First-principles data

Within rev-vdW-DF2, the reaction MoCpN(CO)* → MoCpN* + CO* on Mo(110) (remark: this method puts whole depositions too far uphill) is found to have an energy of reaction with all species adsorbed separately of 0.70 eV.